Simulation summary

We ran HSE06 on S-site Cr in free-standing 2H-MoS2 single layer and found that its stable defect charge q (EF = midgap) is 0.00 e, its q_max (stable charge states) is 1 e and its lower limit of the stable charge-state range is -1 e.
We ran rev-vdW-DF2 on Sn_ad on free-standing ML 2H-WSe2 and found that its stable defect charge q (EF = midgap) is 0.00 e.
We ran dielectric-dependent range-separated hybrid r2SCAN on interstitial W inside the layer in free-standing monolayer WS2 (2H) under 2% biaxial tension and found that its stable defect charge q (EF = midgap) is 0.00 e, its q_max (stable charge states) is 1 e and its lower limit of the stable charge-state range is 0.00 e.
We ran r2SCAN+rVV10 on (CH)_Se in free-standing monolayer 2H-MoSe2 and found that its stable defect charge q (EF = midgap) is -1 e.
When Nb-for-Pt substitution in a freestanding 1T-phase PtSe2 monolayer is calculated with HSE06 (remark: a charge is only barely stable), the stable defect charge q (EF = midgap) is 0.00 e, the q_max (stable charge states) is 1 e and the lower limit of the stable charge-state range is -1 e.